DFT results

dimerized Si(100) (2×1) with a monolayer of H, one on each dimer atom, F atom (bonded to Ta; F-Ta 1.87 Å; one of 4 alike) of intact adsorbed TaF5, surface concentration Γ = 0.85 nm⁻²; PBEsol ΔSCF on r²SCAN+rVV10 geometries (remark: not checked against measurements; less sure, as electrons probably drifted into a level that the hole pulls down); core-level F 1s binding-energy shift (relative to F bonded to Ta in gaseous TaF5, a mean over 5 such atoms): -2.54 eV
wurtzite-type AlN with zinc substituted on 16.7% and hafnium on 16.7% of the cation sites, uniform switching path through layered-hexagonal, (0001) film, ε_biax = +2%, one quasirandom Al32Zn8Hf8N48 cell; r2SCAN (remark: not checked against measurements); switching barrier: 207.1 meV per formula unit; energy of the reversed state relative to the start, with the dopants left in place: -7.2 meV per formula unit; spontaneous polarization (half the charge switched along c): 109.3 μC/cm²
protonolysis reaction MoCl3F3(g) + HCl(g) → MoCl4F2(g) + HF(g); transition-state theory with Eckart tunneling on r²SCAN-D4//ωB97X-D3(BJ) (remark: the same calculation in ωB97M-V missed its lab check on rates); log10 of the rate constant in cm³ molecule⁻¹ s⁻¹ (100 °C, high-pressure limit): -24.1; log10 of the rate constant in cm³ molecule⁻¹ s⁻¹ (200 °C, high-pressure limit): -21.9; log10 of the rate constant in cm³ molecule⁻¹ s⁻¹ (300 °C, high-pressure limit): -20.4; log10 of the rate constant in cm³ molecule⁻¹ s⁻¹ (400 °C, high-pressure limit): -19.4
an O vacancy with added N near the interface of amorphous Al2O3 on amorphous InGaZnO4, 2.4 Å into the amorphous InGaZnO4 from interface 1; HSE06 (remark: one site in one model; the defect moves or rebonds away from this site); net spin moment (charge state +4): 1 μB; length of the N atom's shortest bond, to O (charge state +4): 1.312 Å; intrinsic atomic orbital (IAO) charge of the N atom (charge state +4): 0.13 e; largest Hirshfeld spin of one atom, on N (charge state +4): 0.51 μB
amorphous In-Ga-Zn-O (In:Ga:Zn = 2:1:3), O atom (bonded to 1 In, 1 Ga and 2 Zn; 2.99 Å from the defect) at an O vacancy (charge 0; the missing O was bonded to 1 In and 3 Zn; nearest metals In at 1.4 Å, Zn at 1.9 Å, Zn at 2.0 Å, Zn at 2.2 Å and Zn at 3.2 Å); HSE06 on r²SCAN geometries (remark: such values missed their lab check; a learned potential made the glass); quadrupole coupling C_Q of ¹⁷O: -1.97 MHz
interstitial Pt in amorphous Ta40W35Si25, initial guess: largest voids, structure relaxed, mean across sites; RPBE on r²SCAN geometries (remark: the same calculation in r2SCAN missed its lab check; a learned potential made the glass; the glass settled further at some sites; single hops understate the barrier to diffusion); barrier of the easiest single hop: 1.27 eV; solution energy at the easiest hop's saddle (against bulk Pt): 0.97 eV
Mg at the Σ3 (112) coherent twin (symmetric tilt about [1-10]) in bcc W, substitutional at W site, 1.36 solute atoms/nm²; PBEsol+SOC + Landauer transport (remark: the same calculation in r2SCAN missed its lab check on pure metals' clean boundaries; the functionals differ widely on the added resistance; may not be converged); specific resistance added to the clean boundary's: 0.1 fΩ m²; specific resistance: 1.29 fΩ m²; mean electron reflection probability: 50.3 %; Landauer conductance per area: 0.3890 ×10¹⁵ S/m²
alpha-quartz SiO2, Na at an interstitial site paired with Sn incorporated on the Si sublattice (Na(i)–Sn(Si)), charge 0, spin 1/2, about C1 symmetry, nucleus: O with 1 Si at 1.59 Å, 1 Sn at 2.03 Å and 1 Na at 2.19 Å, 2.03 Å from the atom with the most spin; r²SCAN on HSE06 geometries (remark: in a test radical the isotropic part was over 25% off the all-electron value); isotropic ¹⁷O hyperfine coupling a: -22.4 MHz; axial ¹⁷O hyperfine coupling b (A∥ = a + 2b): -4.37 MHz
Zr-segregated Cu(001)/TiN(001) coincidence interface, most open Cu site, solute density 1/0.83 nm⁻², coincidence cell 13:9, twist 33.7°, ε(TiN) = 1.5%, 1.5%; r2SCAN (remark: not checked against measurements; an idealized interface, with no sites tried inside the TiN); segregation energy from a substitutional site in bulk Cu (negative if bound): -1.46 eV
polar Pca2_1 Hf0.5Zr0.5O2(001) slab between the Ti faces of two TiN(111) electrodes shorted together, 8 cation planes thick, ordered alloy, rock-salt TiN strained to fit the film, abrupt single-domain model, polarization counted from cubic fluorite, polarized from bottom to top, with one O vacancy between cation planes 2 and 3 from the bottom, on a site that is threefold in the bulk, one per 79 Å², neutral cell, planes counted from the interface that the polarization points away from; r²SCAN+rVV10 (remark: not checked against measurements; the film became distorted at an interface); density of states at the Fermi level in cation plane 7: 0.058 per eV per cation; density of states at the Fermi level in cation plane 8: 0.32 per eV per cation
water-induced Al–N bond scission in aqueous AlCl2(H2O)-NH2 (a molecular model of AlN), pure-water hydrolysis, 3 explicit water molecules added; LC-ωPBE-D3(BJ)/SMD//B3LYP-D4 (remark: this method missed its lab check; includes the metal's uptake of water; the metal may hold too few waters); Gibbs energy of the reactant complex relative to the separated reactants (25 °C): -0.1 kJ/mol; Gibbs energy of the transition state relative to the separated reactants (Al-N breaks, 25 °C): 35.4 kJ/mol; Gibbs energy of the product complex relative to the separated reactants (25 °C): -16.6 kJ/mol
H3PO4-induced splitting of Zr(OH)3-OZr(OH)3 (ZrO2 model cluster) at its Zr–O bond under aqueous conditions, 6 additional explicit waters, etchant concentration 1 mol/L, via initial coordination of the entering group to the metal; ωB97M-V/SMD//B3LYP-D4 (remark: this method missed its lab check; includes the metal's uptake of water; the metal may hold too few waters; forms with a further bridge, which can be much lower, were left out); Gibbs energy of the reactant complex relative to the separated reactants (25 °C): -124.2 kJ/mol; Gibbs energy of the first transition state relative to the separated reactants (Zr-O forms, 25 °C): -87.2 kJ/mol; Gibbs energy of the intermediate relative to the separated reactants (with the bond whole and a new group other than water on the metal, 25 °C): -135.3 kJ/mol; Gibbs energy of the second transition state relative to the separated reactants (Zr-O breaks, 25 °C): -82.5 kJ/mol; Gibbs energy of the product complex relative to the separated reactants (25 °C): -130.5 kJ/mol